Zr(N(CH3)2)2Cp adsorbed on Si-terminated ZrSi2(021) (axes c < a < b); rev-vdW-DF2 (remark: this method missed its lab check); formation energy relative to Zr(s), CH<sub>4</sub>(g), NH<sub>3</sub>(g) and H<sub>2</sub>(g) 5.23 eV
SiCH3 adsorbed on the Ni/Si-terminated NiSi(111) surface; RPBE//rev-vdW-DF2 (remark: the same calculation in rev-vdW-DF2 missed its lab check); energy of formation from CH<sub>4</sub>(g), SiH<sub>4</sub>(g) and H<sub>2</sub>(g) -0.39 eV
CH<sub>3</sub>C(CH)C(CH<sub>2</sub>)(CH<sub>3</sub>)O/Ru(0001); optB88-vdW//rev-vdW-DF2 (remark: the same calculation in rev-vdW-DF2 missed its lab check); energy of formation from CH<sub>4</sub>(g), H<sub>2</sub>O(g) and H<sub>2</sub>(g) 4.38 eV
substitutional nitrogen impurity (N_O) in amorphous In-Ga-Zn-O of composition In:Ga:Zn = 1:3:2, mean over sites, Fermi level at the conduction band minimum, against ½N2 and ½O2; DFT-HSE06 (remark: a learned potential made the glass; not checked against measurements, and a related check on crystals missed); charged-state formation energy (q = +1) 5.90 eV; charged-state formation energy (q = -1) 3.54 eV
c-C(CH<sub>2</sub>CH<sub>3</sub>)CH<sub>2</sub>CH<sub>2</sub>CH<sub>2</sub>CH<sub>2</sub> on CoAl(110) with mixed Al/Co termination; r²SCAN+rVV10//rev-vdW-DF2 (remark: the same calculation in rev-vdW-DF2 missed its lab check; some starts fell apart, so it may be short-lived; the slab's lower magnetic state isn't used); formation energy relative to CH<sub>4</sub>(g) and H<sub>2</sub>(g) 5.58 eV
SiN(C(CH<sub>3</sub>)(NCH<sub>3</sub>))(CH<sub>3</sub>) adsorbate on Si-terminated NiSi<sub>2</sub>(111); r²SCAN+rVV10//rev-vdW-DF2 (remark: the same calculation in rev-vdW-DF2 missed its lab check); formation energy relative to CH<sub>4</sub>(g), NH<sub>3</sub>(g), SiH<sub>4</sub>(g) and H<sub>2</sub>(g) 3.72 eV
N on O's site in amorphous InGaZnO4, at an O site originally bonded to Ga at 1.85 Å, Ga at 1.86 Å, Zn at 2.11 Å, Fermi level at the conduction band minimum, against ½N2 and ½O2; DD-PBE0 (remark: a learned potential made the glass; not checked against measurements, and a related check on crystals missed; one site in one model; includes a lasting rearrangement of the glass); charged-state formation energy (q = +1) 5.59 eV
substitutional chlorine impurity (Cl_O) in amorphous In-Ga-Zn-O of composition In:Ga:Zn = 1:4:1, at an O site originally bonded to Ga at 1.88 Å, Ga at 1.89 Å, Ga at 2.00 Å, Fermi level at the conduction band minimum, against ½Cl2 and ½O2; HISS (remark: a learned potential made the glass; not checked against measurements; one site in one model; may include the glass's own relaxation; the ion has left its site, so it's more like an interstitial near a neutral vacancy; includes a lasting rearrangement of the glass); charged-state formation energy (q = -1) 3.41 eV
NH2N adsorbed on Ir(111); rev-vdW-DF2 (remark: this method missed its lab check); formation energy relative to NH<sub>3</sub>(g) and H<sub>2</sub>(g) 1.05 eV
NH<sub>2</sub> on Al/Rh-terminated RhAl(110); RPBE//rev-vdW-DF2 (remark: the same calculation in rev-vdW-DF2 missed its lab check); formation energy relative to NH<sub>3</sub>(g) and H<sub>2</sub>(g) -0.01 eV
F-doped amorphous In-Zn-O (one F_O, In:Zn = 1:5), mean over sites, Fermi level at the conduction band minimum, against ½F2 and ½O2; HSE06 (relaxed in HSE06) (remark: a learned potential made the glass; not checked against measurements); charged-state formation energy (q = +1) -1.14 eV
oxygen vacancy (V_O) close to the interface between amorphous HfO<sub>2</sub> and amorphous InGa<sub>3</sub>Zn<sub>2</sub>O<sub>8</sub>, 0.7 Å into the amorphous InGa3Zn2O8 from interface 1, at a site bonded to 1 Ga + 1 Hf + 1 Zn, Fermi level at the VBM of amorphous InGa3Zn2O8, against O2 molecules; DFT-r2SCAN (remark: one site in one model; includes a wider rearrangement of the stack; not converged with the cell's size; not checked against measurements); ΔH<sub>f</sub> (q = +1) 1.93 eV
substitutional fluorine impurity (F_O) in amorphous In-Ga-Zn-O of composition In:Ga:Zn = 1:1:4, at an O site originally bonded to Zn at 1.99 Å, Zn at 2.03 Å, Zn at 2.04 Å, Zn at 2.09 Å, Fermi level at the conduction band minimum, against ½F2 and ½O2; DFT-r2SCAN (remark: a learned potential made the glass; not checked against measurements; one site in one model; in a larger cell the conduction band may take its electrons); charged-state formation energy (q = -1) 0.70 eV
CH<sub>2</sub>CCH adsorbed on the Si-terminated CoSi<sub>2</sub>(111) surface; rev-vdW-DF2 (remark: this method missed its lab check); formation energy relative to CH<sub>4</sub>(g) and H<sub>2</sub>(g) 3.43 eV
RhCl(CO) adsorbed on Rh(111) precovered with 7.9 O per nm², 1.01 nm² cell; r²SCAN+rVV10//rev-vdW-DF2 (remark: the same calculation in rev-vdW-DF2 missed its lab check on clean surfaces; the layer rearranges into a higher form than its reference, and a lower one may exist; the search may have missed a lower arrangement of the layer; the slab's lower magnetic state isn't used); ΔE<sub>form</sub>, energy zero set by solid Rh and CH<sub>4</sub>, H<sub>2</sub>O, HCl and H<sub>2</sub> gases 1.98 eV; ΔE<sub>ads</sub> relative to the clean surface (positive = weaker adsorption) 1.61 eV
CH<sub>3</sub>NHCH<sub>2</sub> adsorbed on Ni-terminated δ-Ni<sub>2</sub>Si(100) (axes b < a < c); RPBE//rev-vdW-DF2 (remark: the same calculation in rev-vdW-DF2 missed its lab check); energy of formation from CH<sub>4</sub>(g), NH<sub>3</sub>(g) and H<sub>2</sub>(g) 2.27 eV
SiH<sub>3</sub>SiH on Co/Si-terminated CoSi(100); r²SCAN+rVV10//rev-vdW-DF2 (remark: the same calculation in rev-vdW-DF2 missed its lab check; the slab's lower magnetic state isn't used); formation energy relative to SiH<sub>4</sub>(g) and H<sub>2</sub>(g) -2.14 eV
oxygen vacancy (V_O) close to the interface between amorphous ZrO<sub>2</sub> and amorphous Al<sub>2</sub>O<sub>3</sub>, 5.4 Å into the amorphous ZrO2 from interface 1, at a site bonded to 3 Zr, Fermi level at the VBM of amorphous ZrO2, against O2 molecules; DFT-HSE06 (remark: one site in one model; not checked against measurements); ΔH<sub>f</sub> (q = +1) 1.77 eV; ΔH<sub>f</sub> (q = 0) 5.78 eV
interstitial H near the interface of Si3N4 on Si(111), 3.3 Å into the amorphous Si3N4 from interface 1, bonded to 1 N at charge +1, bonded to 1 Si at charge -1, Fermi level at the VBM of Si, against H2 molecules; DFT-HSE06 (remark: one site in one model; not checked against measurements); ΔH<sub>f</sub> (q = +1) -0.34 eV; ΔH<sub>f</sub> (q = -1) 2.15 eV
self-trapped holes (a peroxide at charge +2) in amorphous In-Zn oxide (In:Zn = 5:1), on atoms within a few Å of an O site at the top of the valence band, originally bonded to Zn at 1.97 Å, Zn at 1.98 Å, In at 2.18 Å, Zn at 2.19 Å, In at 2.61 Å, Fermi level at the conduction band minimum, against the perfect film; DFT-r2SCAN (remark: a learned potential made the glass; not checked against measurements, and a related check on crystals missed; a single hole may be bound too weakly; one site in one model; the holes would rather be in the valence band); charged-state formation energy (q = +1) 0.78 eV
CH<sub>2</sub>NHC/Ni(111); rev-vdW-DF2 (remark: this method missed its lab check); energy of formation from CH<sub>4</sub>(g), NH<sub>3</sub>(g) and H<sub>2</sub>(g) 2.76 eV
F-doped amorphous In-Zn-O (one F_O, In:Zn = 1:1), at an O site originally bonded to Zn at 1.95 Å, In at 2.05 Å, In at 2.11 Å, Fermi level at the conduction band minimum, against ½F2 and ½O2; HSE06 (relaxed in HSE06) (remark: a learned potential made the glass; not checked against measurements; one site in one model); charged-state formation energy (q = +1) -1.29 eV
V_O defect in amorphous In-Ga-Zn oxide, In/Ga/Zn = 10/1/1, mean over 3 sites with 2 In + 1 Zn around the O site, Fermi level at the conduction band minimum, against ½O2; DFT-HSE06 (remark: a learned potential made the glass; not checked against measurements); charged-state formation energy (q = +2) 1.97 eV
Al(C<sub>2</sub>H<sub>5</sub>)F on Al/Ni-terminated NiAl(110); r²SCAN+rVV10//rev-vdW-DF2 (remark: the same calculation in rev-vdW-DF2 missed its lab check); formation energy relative to Al(s), CH<sub>4</sub>(g), HF(g) and H<sub>2</sub>(g) -1.45 eV
Ti(cyclo[CCHCHCHCHCH])(C6H6) adsorbed on Si-terminated TiSi(210) (axes b < c < a); r²SCAN+rVV10//rev-vdW-DF2 (remark: the same calculation in rev-vdW-DF2 missed its lab check); formation energy w.r.t. Ti(s) + CH<sub>4</sub>(g) + H<sub>2</sub>(g) 12.92 eV
MoH2Cp adsorbed on Mo(110); optB88-vdW//rev-vdW-DF2 (remark: the same calculation in rev-vdW-DF2 missed its lab check); formation energy w.r.t. Mo(s) + CH<sub>4</sub>(g) + H<sub>2</sub>(g) 3.35 eV
Ta(NH3)Br4 adsorbed on N-terminated ε-TaN(10-11); optB88-vdW//rev-vdW-DF2 (remark: the same calculation in rev-vdW-DF2 missed its lab check; some starts fell apart, so it may be short-lived); formation energy relative to Ta(s), HBr(g), NH<sub>3</sub>(g) and H<sub>2</sub>(g) -8.88 eV
interstitial F in a non-crystalline In-Ga-Zn mixed oxide (In:Ga:Zn = 1:2:1 by moles of metal), mean over 4 sites with 2 Ga around the defect's anion, Fermi level at the conduction band minimum, against ½F2; DFT-HSE06 (remark: a learned potential made the glass; not checked against measurements); charged-state formation energy (q = -1) -3.49 eV
H at an interstitial site in amorphous In-Ga oxide (In:Ga = 3:1 at. ratio), mean over sites, Fermi level at the conduction band minimum, against ½H2; DD-PBE0 (remark: a learned potential made the glass; not checked against measurements; some of its traps are shallow in r2SCAN, and may ionise in a larger cell); charged-state formation energy (q = -1) 0.68 eV; energy of formation at charge -1, taking only the hydride form for charge -1 1.23 eV
oxygen vacancy (V_O) close to the interface between amorphous HfO<sub>2</sub> and amorphous SiO<sub>2</sub>, 3.1 Å into the amorphous SiO2 from interface 1, at a site bonded to 2 Si, Fermi level at the VBM of amorphous HfO2, against O2 molecules; DFT-r2SCAN (remark: one site in one model; not checked against measurements); ΔH<sub>f</sub> (q = +2) 2.38 eV; ΔH<sub>f</sub> (q = +1) 4.72 eV; ΔH<sub>f</sub> (q = 0) 6.18 eV; ΔH<sub>f</sub> (q = -1) 10.33 eV; ΔH<sub>f</sub> (q = -2) 15.11 eV
one added water molecule (whole or as two hydroxyls) in amorphous Ga-Zn oxide (Ga:Zn = 5:1), at a site beside a void where it rests at charge 0 as two hydroxyls, with O bonded to Ga at 1.91 Å, Zn at 2.08 Å, and O bonded to Ga at 1.95 Å, Zn at 2.08 Å, Ga at 2.09 Å, Fermi level at the conduction band minimum, against water vapour; DFT-HSE06 (remark: a learned potential made the glass; not checked against measurements, and a related check on crystals missed; without dispersion; one site in one model); charged-state formation energy (q = 0) -0.46 eV
CH2C(C)N adsorbed on the Al-terminated Al3Ta(110) surface; rev-vdW-DF2 (remark: this method missed its lab check); energy of formation from CH<sub>4</sub>(g), NH<sub>3</sub>(g) and H<sub>2</sub>(g) 3.78 eV